Computed values

Q: What does DFT (r2SCAN) give for Ni2MgSi2 (I4/mmm)?
A: The bulk elastic modulus is 132 GPa.

Q: What does r2SCAN+U give for Mn2SmO5 (Pbam)?
A: The bulk elastic modulus is 174 GPa.

Task: estimate the DFT (r2SCAN) result for Au4Ca5 (P2_1/c).
Answer: bulk elastic modulus 45 GPa

Task: estimate the r2SCAN+U result for V4Mg2O9 (Cc).
Answer: bulk elastic modulus 195 GPa

Task: estimate the r2SCAN+U result for SrMg7Ni16O32 (I-42m).
Answer: bulk elastic modulus 159 GPa

Q: What does DFT (r2SCAN) give for rutile GeO2?
A: The bulk elastic modulus is 252 GPa.
Experimentally, it has a bulk modulus of 265 GPa (rutile).

Q: What does DFT (r2SCAN) give for h-RuScSi?
A: The bulk elastic modulus is 170 GPa.

Task: estimate the r2SCAN+rVV10 result for GaCoLa2O6 (R-3).
Answer: bulk elastic modulus 202 GPa